DFT results

AlGa2Ni3 (#123)
functional: DFT-r2SCAN
wavelength of the reflectance dip: 620 nm
reflectance at the local minimum of the reflection spectrum: 35 %

RuYH5 (#71)
functional: DFT-r2SCAN
average QTAIM charge of Y: 2.03 e
average QTAIM charge of Ru: 0.15 e
average QTAIM charge of H: -0.44 e

ordered K2MgSn0.5Ge0.5 (#38)
functional: r2SCAN shifted to the HSE06 gap
refractive index at 589 nm for light polarized along a: 3.72
refractive index for 589 nm light polarised parallel to the b-axis: 2.49
real part of the refractive index for E ∥ c at 589 nm: 4.01

Zn4Cu3Ir (#51)
functional: DFT-r2SCAN
average Bader volume of Ir: 19.1 Å^3
average Bader volume of Cu: 12.3 Å^3
average Bader volume of Zn: 11.6 Å^3

Ba2ZnV2O8 (P21/c)
functional: DFT-r2SCAN
E_form: -2.8 eV per atom

Au2Y2Si3 (#63)
functional: DFT-r2SCAN
4d orbital population per Y atom (occupied states): 2.3
normalized first moment of the occupied Y 4d projected density of states about EF: -3.12 eV
5d orbital population per Au atom (occupied states): 9.6
normalized first moment of the occupied Au 5d projected density of states about EF: -5.98 eV
3p orbital population per Si atom (occupied states): 3.1
normalized first moment of the occupied Si 3p projected density of states about EF: -4.19 eV

CdCa2O2Cl2 (#12)
functional: DFT-HSE06
theoretical E_gap: 4.9 eV

Zn2PtMgAc (#44)
functional: DFT-r2SCAN
6d orbital population per Ac atom (occupied states): 2.7
normalized first moment of the occupied Ac 6d projected density of states about EF: -2.68 eV
5f orbital population per Ac atom (occupied states): 0.6
normalized first moment of the occupied Ac 5f projected density of states about EF: -2.46 eV
5d orbital population per Pt atom (occupied states): 9.2
normalized first moment of the occupied Pt 5d projected density of states about EF: -3.39 eV

RuSnLi4O6 (#5)
functional: DFT-r2SCAN
E_form: -1.9 eV per atom

NpMnRbO6 (#149)
functional: r2SCAN+U
Vzz(Rb): -6.39 ×10²¹ V/m²
asymmetry parameter of the electric field gradient at Rb: 0.00
modulus of the rubidium nuclear quadrupole coupling e²Qq/h: 20.6 MHz
highest-frequency Rb NQR line: 10.3 MHz
Vzz(Mn): -0.34 ×10²¹ V/m²
asymmetry parameter of the electric field gradient at Mn: 0.00

SrCa5Ag6 (P2/m)
functional: DFT-r2SCAN
4d orbital population per Ag atom (occupied states): 9.9
normalized first moment of the occupied Ag 4d projected density of states about EF: -5.03 eV

Co2Zr2Y (#139)
functional: DFT-r2SCAN
wavelength of the reflectance dip: 650 nm
reflectance at the local minimum of the reflection spectrum: 51 %

Nb2GaS4 (#44)
functional: DFT-r2SCAN
real permittivity ε′ at 633 nm: 14
optical dielectric constant (imaginary part, 633 nm): 2.5

CrNa2F8 (#12)
functional: DFT-HSE06
theoretical Eg (direct): 2.36 eV

RuMn2V (#216)
functional: r2SCAN with spin–orbit coupling
spin magnetization: 0.46 T

Sr5Ba4 (#193)
functional: DFT-r2SCAN
average Bader volume of Ba: 54.9 Å^3
average Bader volume of Sr: 65.0 Å^3